Simulation summary

compound	space group	system	method	remark	result
Si(111), with one H on each top Si atom, then modified (added HF: 5.2 per nm²)	-	recoil ejection of SiF3 from the surface, kick along the outward normal to the group SiF3 as a whole, which has 1 Si-Si bond to the surface and whose Si lies 1.13 Å below the highest atom, 1.15 nm² cell at 0 K, one trajectory after a recoil of 6.271 eV, the departing fragment being the kicked atoms with any ligands that hung on them, less any that have broken away	r2SCAN molecular dynamics	-	rise of the departing fragment at a time of 146.8 fs 3.50 Å; rise of the departing fragment at a time of 191.8 fs 4.00 Å
reaction Zr(CH3NCH2)(N(CH3)2)* → Zr(N(CH3)2)* + CH3NCH2* on Al-terminated D023-ZrAl3(110)	-	-	harmonic transition-state theory on optB88-vdW//rev-vdW-DF2	the same calculation in rev-vdW-DF2 missed its lab check on barriers	base-10 logarithm of the forward reaction rate constant in s⁻¹ at 200 °C -0.5; base-10 logarithm of the forward reaction rate constant in s⁻¹ at 300 °C 2.1; base-10 logarithm of the forward reaction rate constant in s⁻¹ at 400 °C 3.9; log10 of the reverse rate constant in s⁻¹ at 300 °C, per site at unit coverages 9.2
ZnMgSe2	P-4m2	K dopant on a Zn site, ordered alloy	r2SCAN+rVV10 with HSE06 band edges + a polaron self-interaction correction	this method missed its lab check on levels	ZPL of the conduction-band-to-defect transition (initial charge state 0) 2.02 eV; lattice relaxation energy for electron capture by the 0 charge state 0.39 eV; average phonon energy for electron capture in charge state 0 28 meV; lower bound on the Huang–Rhys factor S for electron capture in charge state 0 14.3; classical barrier height Eb for radiationless electron capture at defect charge 0 1.67 eV; 300 K emission peak width (FWHM) for capture of a CBM electron by the 0 charge state 0.35 eV
reduced-density amorphous InGaZnO4 (ρ = 5.24 g cm⁻³)	-	metal with the most spin at an O vacancy holding one H (charge 0; with one electron trapped on metals)	HSE06 on r2SCAN geometries	not checked against measurements; a learned potential made the glass; this method's Ga and In couplings were 30 to 70% too small in two measured radicals; the isotropic part lacks core polarization; such forms are almost never the stable ones; some sites may ionize in a larger cell; some sites aren't minima in HSE06; some sites have a separate and much higher structure than the next lower charge's	A_iso(⁶⁹Ga), averaged over 12 sites where that is Ga 1872 MHz; minimum ⁶⁹Ga A_iso over 12 sites where that is Ga 911 MHz; highest isotropic hyperfine constant a_iso for ⁶⁹Ga of 12 sites where that is Ga 4183 MHz; ⁶⁹Ga isotropic hyperfine constant a_iso, 1σ over 12 sites where that metal is Ga 1043 MHz
antimony interstitial in amorphous Si3N4	-	q = +2, midgap Fermi level, mean over the most stable site in each supercell	HSE06 on r2SCAN geometries	not checked against measurements; a learned potential made the glass; the guest binds to a flaw of the glass in some cells	solution energy relative to a free Sb atom 1.30 eV
Ge(001)-(2×1), bare except at the reaction site	-	reaction GaCH3* → Ga* + CH3* (decomposition of an adsorbed fragment; the group's CH3 moves to a surface Ge atom that is two bonds from its site) bridging the two atoms of one dimer (Ge and Ge), surface supercell of 2.56 nm²	r2SCAN+rVV10	the surface rearranged as it relaxed	new C-Ge bond length in the product 1.97 Å
α-Ga2O3 (R-3c) with Ta on 3.12% of the Ga sites (1.3×10²¹ cm⁻³)	-	periodic array of neutral dopants, at the undoped r2SCAN lattice, site symmetry 1, no spin-orbit coupling	TASK on r2SCAN geometries	the same calculation in HSE06 missed its lab check; another form is close in energy, and other methods may prefer it; dopant states pin the Fermi level, so the carrier count is an estimate	theoretical change in the gap between the host-like VBM and CBM on doping 0.092 eV
clean GaAs(111)A-2×2	-	reaction Ga(CH3)3(g) → Ga(CH3)2* + CH3* (dissociative adsorption; Ga(CH3)2 goes to the As atom and CH3 to the Ga atom) at two bonded surface atoms (bare Ga and bare As), 1.66 nm² cell	ωB97M-V//r2SCAN+rVV10	not checked against measurements	binding energy before reaction (negative if bound) -0.72 eV; reaction energy relative to the separated reactants -1.19 eV
first reaction intermediate formed when H3PO4 breaks the Hf-O bond of Hf(OH)3-OHf(OH)3 (a model cluster for HfO2) in water	-	4 further explicit waters, etchant at 1 mol/L, a path on which the metal first binds the new group; at this point: with the bond whole and a new group other than water on the metal	B3LYP-D4/C-PCM	-	length of the Hf–O bond to the leaving group 2.168 Å
Al3Ni2	P-3m1	substrate-free layer, 1.8 nm thick, parallel to the (10-10) plane, thickness 16 atomic layers, two Al-terminated surfaces, T = 300 K, I ∥ [1-210]	DFT-r2SCAN	not checked against measurements	ballistic electrical conductance per unit transverse length 11.6 G₀/nm; ballistic conductance per unit cross-sectional area 0.497 ×10¹⁵ S/m²; ballistic conductance per unit area normalised by its bulk value 0.875; CRTA conductivity divided by the bulk value at identical τ 0.727
gaseous MnCp(CO)(NH3)	-	name: ammine(carbonyl)(cyclopentadienyl)manganese	binary-encounter-Bethe (BEB) theory on G0W0 levels//ωB97X-D3(BJ)	not checked against measurements; a ground state's spin is unsure	total electron-impact ionization cross section at 50 eV 22.8 Å²; total electron-impact ionization cross section at 70 eV 24.3 Å²; total electron-impact ionization cross section at 100 eV 24.0 Å²; total electron-impact ionization cross section at 200 eV 19.7 Å²; total electron-impact ionization cross section at 500 eV 12.0 Å²; total electron-impact ionization cross section at 1000 eV 7.37 Å²
tetragonal BaTiO3	P4mm	Na on Ti's site	DFT-r2SCAN	the perfect host is probably unstable at 0 K	Na–O nearest-neighbour bond length for charge +1 2.17 Å; distance of the Na atom from the lattice site, charge +1 0.10 Å
wz-ZnO:Na,Y with 16.7% Na and 16.7% Y as percentages of all cation sites	-	zero pressure, single Zn32Na8Y8O48 SQS realization, lowest switching path found with all atoms free to move independently, 48 f.u.	HSE06 on r2SCAN+rVV10 geometries	not checked against measurements	polarization reversal barrier 20.7 meV per formula unit
wurtzite AlN	P63mc	interstitial Al, net spin 1 μB at charge +2 and 0 μB at charge +1	DFT-r2SCAN	one charge is never the lowest (negative U); this method missed its lab check	(2+/+) level relative to the valence band maximum 3.04 eV; (2+/+) level's depth below the conduction band minimum 1.86 eV
perovskite-type CaTiO3 co-doped on the Ca sublattice with 1 Bi and 1 Li per 8 formula units	-	lowest-energy configuration found, zero stress, space group Pm, pseudocubic axes with a ≤ b ≤ c	DFT (LDA)	not checked against measurements; the perovskite cell's tilts and polarity may come from its cation order; includes local shifts around the defects	mean polar off-centring of titanium along the a axis 0.000 Å; polar displacement parallel to b averaged over titanium sites 0.034 Å; avg. Ti polar shift ∥ c 0.091 Å
monoclinic zirconium dioxide	P21/c	complex of interstitial O and a Ta dopant on a Zr site, charge 0, spin 1/2, about C1 symmetry, nucleus: O with 3 Zr at 2.06 to 2.12 Å, 4.4 Å from the atom with the most spin	r2SCAN on HSE06 geometries	this charge is never the stable one; in a test radical the isotropic part was over 25% off the all-electron value	isotropic ¹⁷O hyperfine constant A_iso -6.90 MHz; ¹⁷O anisotropic HFCC A_aniso (A∥ = A_iso + 2A_aniso) -3.70 MHz